{"compound": "MgO", "space_group": "Fm-3m", "system": "Li on Mg's site next to N on O's site, in its lowest form at each charge", "method": "DD-r2SCAN", "remark": "not checked against measurements", "relaxation volume at charge -1, Fermi level at the top of the valence band [Å³]": 3.4, "relaxation volume in charge state -1 with the Fermi level at the conduction band minimum [Å³]": -7.0}